compound, symmetry, method, result
Tl4USe5, No. 87, r2SCAN+rVV10, Tl 6s PDOS per atom integrated over occupied states 1.8; centre of gravity of the occupied Tl 6s states with respect to the top of the valence band -4.08 eV; Tl 6p PDOS per atom integrated over occupied states 1.0; U 6d PDOS per atom integrated over occupied states 2.8; U 5f PDOS per atom integrated over occupied states 2.8; centre of gravity of the occupied U 5f states with respect to the top of the valence band -0.91 eV
VMoP2, No. 26, r2SCAN, V 3d PDOS per atom integrated over occupied states 4.0; occupied V 3d band center relative to the Fermi level -2.32 eV; Mo 4d PDOS per atom integrated over occupied states 5.4; occupied Mo 4d band center relative to the Fermi level -3.11 eV; P 3p PDOS per atom integrated over occupied states 3.5; occupied P 3p band center relative to the Fermi level -4.37 eV
NiPt5Se12, C2/m, r2SCAN+rVV10, Ni 3d PDOS per atom integrated over occupied states 8.6; occupied Ni 3d band center relative to the Fermi level -3.09 eV; Pt 5d PDOS per atom integrated over occupied states 8.4; occupied Pt 5d band center relative to the Fermi level -4.48 eV; Se 4p PDOS per atom integrated over occupied states 4.3; occupied Se 4p band center relative to the Fermi level -3.86 eV
WMnCoIr, No. 47, r2SCAN, Ir 5d PDOS per atom integrated over occupied states 7.9; occupied Ir 5d band center relative to the Fermi level -3.94 eV
MgAuZn2, Cmcm, r2SCAN, Au 5d PDOS per atom integrated over occupied states 9.8; occupied Au 5d band center relative to the Fermi level -5.39 eV; Zn 3d PDOS per atom integrated over occupied states 10; occupied Zn 3d band center relative to the Fermi level -7.60 eV
Cu2ZrSe3, No. 11, r2SCAN+rVV10, Cu 3d PDOS per atom integrated over occupied states 9.7; centre of gravity of the occupied Cu 3d states with respect to the top of the valence band -3.00 eV; Zr 4d PDOS per atom integrated over occupied states 2.9; Se 4p PDOS per atom integrated over occupied states 4.6; centre of gravity of the occupied Se 4p states with respect to the top of the valence band -3.54 eV
La4GeSiN, Cmcm, r2SCAN, Ge 4p PDOS per atom integrated over occupied states 3.1; occupied Ge 4p band center relative to the Fermi level -1.64 eV; Si 3p PDOS per atom integrated over occupied states 3.1; occupied Si 3p band center relative to the Fermi level -1.71 eV; N 2p PDOS per atom integrated over occupied states 3.8; occupied N 2p band center relative to the Fermi level -3.28 eV
Nd4V5Si4O22, No. 2, r2SCAN+U, Nd 5d PDOS per atom integrated over occupied states 1.1; centre of gravity of the occupied Nd 5d states with respect to the top of the valence band -5.22 eV; V 3d PDOS per atom integrated over occupied states 3.1; centre of gravity of the occupied V 3d states with respect to the top of the valence band -3.03 eV; Si 3p PDOS per atom integrated over occupied states 0.9; centre of gravity of the occupied Si 3p states with respect to the top of the valence band -6.87 eV
Pb4HgF10, No. 166, r2SCAN, F 2p PDOS per atom integrated over occupied states 5.6; centre of gravity of the occupied F 2p states with respect to the top of the valence band -2.57 eV
Ta2IrS6, No. 12, r2SCAN+rVV10, Ir 5d PDOS per atom integrated over occupied states 7.5; occupied Ir 5d band center relative to the Fermi level -4.62 eV; Ta 5d PDOS per atom integrated over occupied states 3.7; S 3p PDOS per atom integrated over occupied states 4.4; occupied S 3p band center relative to the Fermi level -4.50 eV
La2SiAs, No. 63, r2SCAN+rVV10, La 5d PDOS per atom integrated over occupied states 2.1; La 4f PDOS per atom integrated over occupied states 0.1; occupied La 4f band center relative to the Fermi level -1.92 eV; Si 3p PDOS per atom integrated over occupied states 2.8; occupied Si 3p band center relative to the Fermi level -2.51 eV; As 4s PDOS per atom integrated over occupied states 1.5
Ba2RhPdGe, No. 129, r2SCAN, Ge 4s PDOS per atom integrated over occupied states 1.6; occupied Ge 4s band center relative to the Fermi level -8.92 eV; Ge 4p PDOS per atom integrated over occupied states 3.1; occupied Ge 4p band center relative to the Fermi level -3.00 eV
KPu(SO4)2, No. 2, r2SCAN+U, K 3p PDOS per atom integrated over occupied states 6.0; centre of gravity of the occupied K 3p states with respect to the top of the valence band -12.37 eV; Pu 6d PDOS per atom integrated over occupied states 1.1; centre of gravity of the occupied Pu 6d states with respect to the top of the valence band -6.02 eV; Pu 5f PDOS per atom integrated over occupied states 5.2; centre of gravity of the occupied Pu 5f states with respect to the top of the valence band -0.80 eV
YPd4GaAl2, No. 166, r2SCAN, Ga 4p PDOS per atom integrated over occupied states 2.1; occupied Ga 4p band center relative to the Fermi level -4.62 eV; Al 3p PDOS per atom integrated over occupied states 2.2; occupied Al 3p band center relative to the Fermi level -3.34 eV
Na4Ge2S5, P-1, r2SCAN, Ge 4s PDOS per atom integrated over occupied states 1.2; centre of gravity of the occupied Ge 4s states with respect to the top of the valence band -9.28 eV; Ge 4p PDOS per atom integrated over occupied states 2.3; S 3p PDOS per atom integrated over occupied states 4.9; centre of gravity of the occupied S 3p states with respect to the top of the valence band -1.77 eV
LaMgIr, No. 62, r2SCAN, La 5d PDOS per atom integrated over occupied states 2.4; occupied La 5d band center relative to the Fermi level -2.50 eV; La 4f PDOS per atom integrated over occupied states 0.2; occupied La 4f band center relative to the Fermi level -1.85 eV; Ir 5d PDOS per atom integrated over occupied states 8.3; occupied Ir 5d band center relative to the Fermi level -2.32 eV
TiIrGe, No. 190, r2SCAN, Ge 4p PDOS per atom integrated over occupied states 3.0; occupied Ge 4p band center relative to the Fermi level -4.14 eV
PdPtCuSn, I-4m2, r2SCAN, Sn 5s PDOS per atom integrated over occupied states 1.4; occupied Sn 5s band center relative to the Fermi level -8.69 eV; Sn 5p PDOS per atom integrated over occupied states 2.8; occupied Sn 5p band center relative to the Fermi level -4.70 eV
Pt4AuIn, P21/m, r2SCAN, Pt 5d PDOS per atom integrated over occupied states 9.0; occupied Pt 5d band center relative to the Fermi level -3.03 eV; Au 5d PDOS per atom integrated over occupied states 9.6; occupied Au 5d band center relative to the Fermi level -4.61 eV; In 5s PDOS per atom integrated over occupied states 1.1; occupied In 5s band center relative to the Fermi level -6.91 eV
La2Pd3Ga2, No. 63, r2SCAN, Ga 4s PDOS per atom integrated over occupied states 1.1; occupied Ga 4s band center relative to the Fermi level -6.44 eV; Ga 4p PDOS per atom integrated over occupied states 2.0; occupied Ga 4p band center relative to the Fermi level -2.72 eV
Sr2Sc3Bi4, No. 14, r2SCAN+rVV10, Sc 3d PDOS per atom integrated over occupied states 1.8; occupied Sc 3d band center relative to the Fermi level -2.07 eV; Bi 6s PDOS per atom integrated over occupied states 1.7; occupied Bi 6s band center relative to the Fermi level -11.30 eV; Bi 6p PDOS per atom integrated over occupied states 4.3; occupied Bi 6p band center relative to the Fermi level -2.83 eV
Ag2HgGeSe2S2, No. 42, r2SCAN+rVV10, Ge 4p PDOS per atom integrated over occupied states 2.2; Se 4p PDOS per atom integrated over occupied states 4.7; centre of gravity of the occupied Se 4p states with respect to the top of the valence band -2.92 eV; S 3p PDOS per atom integrated over occupied states 4.8; centre of gravity of the occupied S 3p states with respect to the top of the valence band -3.38 eV
Ti4BiSb, I4mm, r2SCAN, Sb 5s PDOS per atom integrated over occupied states 1.5; occupied Sb 5s band center relative to the Fermi level -10.43 eV; Sb 5p PDOS per atom integrated over occupied states 3.9; occupied Sb 5p band center relative to the Fermi level -3.77 eV
MgAu6Ge, No. 139, r2SCAN, Au 5d PDOS per atom integrated over occupied states 9.7; occupied Au 5d band center relative to the Fermi level -4.45 eV; Ge 4s PDOS per atom integrated over occupied states 1.9; occupied Ge 4s band center relative to the Fermi level -7.84 eV; Ge 4p PDOS per atom integrated over occupied states 2.9; occupied Ge 4p band center relative to the Fermi level -4.10 eV